Calculated properties

Crystal & Space group & System & Method & Maximum power factor per unit relaxation time (PF/τ) for Seebeck magnitudes ≥ 100 μV/K at 600 K [×10¹⁰ W/(m K² s)] \\
\hline
RbCdAuS$_2$ & Pcca & electron carriers & HSE06 + SOC & 14 \\